Formula, Symmetry, System, Functional, Energy relative to the unstrained structure [meV/atom], Shear component of the stress tensor [GPa]
BaPd5, "P6/mmm, no. 191", under +2.25% shear between [11-20] and [1-100], PET-MAD-S 1.6 (machine-learned potential), 1.057, 0.797